Simulation summary

divanadium nitride (V2N) (space group P-31m, no. 162), Mn diffusing by the vacancy mechanism, on V's site, paired with a vacancy of V / optB86b-vdW on r2SCAN geometries (remark: not checked against measurements; activation energies built on it missed their lab check) / in-plane migration barrier, (001) plane 2.28 eV / upper bound on the barrier to 3D long-range migration, E_m 2.58 eV / energy of the highest solute–vacancy exchange transition state above the lowest-energy solute–vacancy pair 2.05 eV
hafnium carbide (HfC) (space group Fm-3m, no. 225), interstitial Al (Al_i) diffusion / optB86b-vdW on r2SCAN geometries (remark: not checked against measurements) / barrier to long-range 3D migration 2.11 eV / formation energy of the highest transition state for Al migration, referenced to bulk Al 8.43 eV